DFT results

- LaHfPd6 [P4/mmm]: the bands' velocities (r2SCAN, with PBEsol's spin-orbit correction) plasma energy in r2SCAN 3.62 eV
- ordered Mg0.5Zn0.5S [P-4m2]: AMSET without the carriers' screening of phonons (r2SCAN's bands fitted to HSE06's, with spin-orbit coupling) share of polar phonons in the pure crystal's scattering of electrons at 900 K 96 %, ratio of the best axis's peak power factor with electrons at 900 K by AMSET to the worst axis's at that doping 1.0, peak power factor with electrons at 900 K by AMSET along the best axis 3.8 μW/(cm K²), conductivity with 10¹⁹ electrons per cm³ at 900 K by AMSET 43 S/cm, mobility with 10¹⁹ electrons per cm³ at 900 K by AMSET 27 cm²/(V s)
- ScInTe3 [R3m], temperature: 600, bands: hse06, carriers: electrons, doping: 19: r2SCAN's bands fitted to HSE06's (with spin-orbit coupling) band gap of the bands used, in HSE06 with spin-orbit coupling 0.90 eV
- LaAgOTe [P4/nmm]: r²SCAN shear modulus 33 GPa, Young's modulus 85 GPa
- Mg2Ni3Zn [P63/mmc], (10-12)-oriented surface, no spin: r²SCAN work function 3.9 eV
- La3NTe3 [Pnma], (1 0 0)-oriented surface: r²SCAN surface energy 0.2 J/m²
- AuGa [Pnma]: r²SCAN shear modulus 28 GPa, Young's modulus 77 GPa
- Er2V2O7 [Fd-3m], (331) surface: r²SCAN surface energy 1.1 J/m²
- SrPd3Tl2 [P6/mmm]: r2SCAN, intrinsic part, bands filled at 300 K spin Hall conductivity in r2SCAN with the spin along its own flow 267 ħ/e S/cm, spin Hall conductivity in r2SCAN 378 ħ/e S/cm
- crednerite CuMnO2: Boltzmann equation in the hybrid HSE06 share of the lattice thermal conductivity that is tunnelling between modes at 300 K by the Boltzmann equation in HSE06 0.53 %, mean width of the phonons, as a share of their frequency, at 300 K by the Boltzmann equation in HSE06 1.67 %
- CaLaNi2 [Amm2]: r²SCAN energy of formation -0.2 eV per atom
- SrO3 [P-421m]: HSE06 calculated least direct gap 4.56 eV
- HfZr4N4 [I4/m]: r2SCAN, Reuss's bound at 300 K Reuss bulk modulus at 300 K by r2SCAN 215.8 GPa
- LiPd6Al [Fm-3m]: r²SCAN net moment 0.0 μB per atom
- Ba5LaO6 [C2/m]: r²SCAN phonon-limited resistivity at 300 K along the best direction in r2SCAN, with any correction for spin-orbit coupling 37.85 μΩ cm
- AlAsO3 [Pnma], temperature: 300: HSE06 lattice thermal conductivity in its best direction at 300 K by the Boltzmann equation in HSE06 5.36 W/(m K), mean lattice thermal conductivity with one isotope of each element at 300 K by the Boltzmann equation in HSE06 5.00 W/(m K), share of the heat-carrying phonons' scattering that is by four-phonon collisions at 300 K by the Boltzmann equation in HSE06 6.0 %, free path beyond which half of the heat is carried at 300 K by the Boltzmann equation in HSE06 24.1 nm, lattice thermal conductivity along a at 300 K by the Boltzmann equation in HSE06 5.11 W/(m K), lattice thermal conductivity along b at 300 K by the Boltzmann equation in HSE06 5.36 W/(m K)